Q: What does r2SCAN+rVV10 give for MgNiBr₄ (magnesium nickel bromide) [#12]?
A: The formation energy per atom is -1.19 eV atom⁻¹.

Task: estimate the r2SCAN+D4 result for Si5Se6 [R-3m].
Answer: formation energy per atom -0.04 eV atom⁻¹

Task: estimate the r2SCAN+rVV10 result for LiTl4F5 [I4/m].
Answer: formation energy per atom -2.15 eV atom⁻¹

Q: What does HSE06 give for Ag2HgGeSe4 [I-42m]?
A: The formation energy per atom is -0.30 eV atom⁻¹.

Q: What does r²SCAN give for RbSn intermetallic [#142]?
A: The formation energy per atom is -0.37 eV atom⁻¹.

Q: What does r²SCAN give for Er2CuGa [P4/mmm]?
A: The formation energy per atom is -0.47 eV atom⁻¹.

Q: What does r²SCAN give for AgCu2TaS4 [P-42m]?
A: The formation energy per atom is -0.68 eV atom⁻¹.

Q: What does r²SCAN give for Ti₂PbC (titanium lead carbide) [#194]?
A: The formation energy per atom is -0.68 eV atom⁻¹.

Q: What does r²SCAN give for TiSnO₄ (titanium tin oxide) [#141]?
A: The formation energy per atom is -2.18 eV atom⁻¹.

Task: estimate the PBE0 result for LiLuF4 [I41/a].
Answer: formation energy per atom -3.89 eV atom⁻¹

Q: What does HSE06 give for ordered AlSb₀.₂₅P₀.₇₅ [#215]?
A: The formation energy per atom is -0.56 eV atom⁻¹.

Q: What does r²SCAN give for Ba₂MnReO₆ (barium manganese rhenium oxide) [#225]?
A: The formation energy per atom is -2.51 eV atom⁻¹.

Q: What does r²SCAN give for Fe₃Si (iron silicide) [#121]?
A: The formation energy per atom is -0.15 eV atom⁻¹.
In experiments on Fe3Si (Fm-3m), the formation enthalpy is -93.8 kJ/mol, or -0.243 eV/atom (298 K).

Task: estimate the r²SCAN result for Sc₃GaS (scandium gallium sulfide) [#63].
Answer: formation energy per atom -1.17 eV atom⁻¹

Task: estimate the r²SCAN result for Ho₃Pt₄ intermetallic [#148].
Answer: formation energy per atom -1.37 eV atom⁻¹

Task: estimate the PBEsol result for Ti3GaC4 [Pm-3m].
Answer: formation energy per atom -0.26 eV atom⁻¹